compound  space group  theory  remark  highest zone-center phonon [cm-1]
HfMo2CN2  P3m1, trigonal  PET-OMAD-S (machine-learned potential)  without LO-TO splitting  668